First-principles data

monolayer HfS2 on PdTe2
functional: r2SCAN+rVV10 with HSE06 band edges
remark: this method failed a lab check: a barrier's change between two contacts, against spectra
Schottky barrier Φ<sub>n</sub>: 0.289 eV
Schottky barrier Φ<sub>p</sub>: 1.764 eV

Fm-3m TiN(100) on Pbam PbZrO3(001)
functional: r2SCAN+rVV10 with HSE06 band edges
remark: this method failed a lab check: a barrier's change between two metals on one substrate
Schottky barrier Φ<sub>n</sub>: 0.15 eV
Schottky barrier Φ<sub>p</sub>: 3.38 eV